Simulation summary

HSE06 on r2SCAN geometries run on amorphous In-Ga-Zn oxide (In:Ga:Zn = 4:2:3), In atom (neighbours O at 2.05, 2.08, 2.11, 2.20 and 2.22 Å; H at 2.18 Å; nearest metal Ga at 3.23 Å; 2.18 Å from the defect) at interstitial H (charge 0; as H on metal; nearest metals In at 2.0 Å, In at 2.2 Å, Ga at 2.3 Å, In at 2.5 Å and In at 3.3 Å) (remark: a learned potential made the glass; this method's Ga and In couplings were 30 to 70% too small in two measured radicals; the isotropic part lacks core polarization; this form is never the stable one in HSE06) finished: ¹¹⁵In hyperfine tensor average (Axx + Ayy + Azz)/3 = -170 MHz, smallest-magnitude principal value of the ¹¹⁵In hyperfine tensor = -165 MHz, principal ¹¹⁵In hyperfine coupling constant of intermediate magnitude = -168 MHz, largest-magnitude principal value of the ¹¹⁵In hyperfine tensor = -176 MHz
r2SCAN with HSE06 band edges + a polaron self-interaction correction run on wurtzite AlN in P63mc, Si on N's site, in the growth that favours it most, with chemical potentials relative to the elements of 0 eV for Si and -3.26 eV for N (remark: not checked against measurements) finished: formation energy at the VBM for charge state 0 = 6.00 eV, formation energy ΔEf with the Fermi level at the center of the bandgap = 6.00 eV
RPBE run on Hg3Tl in Pm-3m finished: lattice parameter a = 5.107 Å; vs experiment: a = 4.66 Å (L1_2)
PBEsol run on hydroxylated α-Al2O3(1-102) (4.1 terminal OH/nm², 4.1 bridging OH/nm²), band of the Al-O stretch of OH bonded to Al (mixed with the motion of the slab's own bonds; 5 modes per cell), cell area 1.2 nm² (remark: not checked against measurements) finished: absolute IR intensity A per cell (E-field perpendicular to the surface) = 130 km/mol